At the r2SCAN0 level, HgHfF6 in R-3 shows a calculated smallest valence-to-conduction band separation at the same k-point of 7.68 eV, a density of 5.57 g/cm³ and an energy relative to competing phases of 40 meV/atom.